[MACE-MPA-0 (machine-learned potential)] SrCoSi (P4/nmm), neutral vacancy on the silicon sublattice (V_Si), 24 atoms per supercell, pure elements as reference: energy of formation = 2.61 eV
[PBEsol] X1-La2SiO5, bromine dopant on an oxygen site (Br_O) (site 4 of 5), sublattice concentration 1/40: total spin magnetic moment of the cell = 1 μ_B, largest atomic spin magnetic moment = 0.152 μ_B
[r2SCAN] Zr2Ga (P63/mmc), (10-10) surface, 12.5 Å film: surface energy σ = 2.02 J/m²
[HSE06] ZnWO4 (P2/c), arsenic dopant on a tungsten site (As_W), sublattice concentration 1/4 (remark: doubtful: it includes the strain energy of another functional's geometry): substitution energy = 6.50 eV
[PET-OMat-S (machine-learned potential)] Zr3Ti3Ge2Si (P31m), neutral vacancy on the titanium sublattice (V_Ti), 27 atoms per supercell, pure elements as reference: energy of formation = 2.63 eV
[r2SCAN+SOC] (010)-oriented Ti2GaGe3 surface (Amm2), 10.9 Å thick (remark: doubtful: it includes the strain energy of another functional's geometry): surface energy σ = 1.84 J/m²
[r2SCAN] (110)-oriented KVCl6 surface (F-43m), 13.6 Å thick: electron affinity = 6.55 eV
[PET-OMAD-S (machine-learned potential)] Sc2AuAl3 (P6_3/mmc): Voigt–Reuss–Hill shear modulus = 57.84 GPa, VRH-averaged elastic modulus E = 144.3 GPa, single-crystal elastic constant C11 = 172.3 GPa, single-crystal elastic constant C12 = 47.46 GPa, single-crystal elastic constant C13 = 61.96 GPa, single-crystal elastic constant C33 = 170.8 GPa
[r2SCAN] TaRuCo (P63/mmc): mean density of states in a window of roughly ±0.2 eV centred on EF = 0.597 states/eV per atom, Voigt–Reuss–Hill shear modulus = 115.6 GPa, VRH-averaged elastic modulus E = 304.8 GPa, single-crystal elastic constant C11 = 486.4 GPa, single-crystal elastic constant C12 = 199.6 GPa, single-crystal elastic constant C13 = 163.6 GPa
[r2SCAN] (100)-oriented Ca2MgRh2 surface (P4/mbm), 10.4 Å thick: surface energy σ = 1.14 J/m²
[HSE06] Zr3RuRh2 (P-3m1), (10-10) surface, 4.0 Å film (remark: doubtful: it includes the strain energy of another functional's geometry): surface energy σ = 1.94 J/m²
[HSE06] ScSbSe (P4/nmm) (remark: doubtful: it includes the strain energy of another functional's geometry): ΔHf = -1.21 eV/atom